Calculated properties

OFR2 gives BaPdO3 (P63/mmc) an energy per atom referenced to the P63mc structure of 10.59 meV atom⁻¹.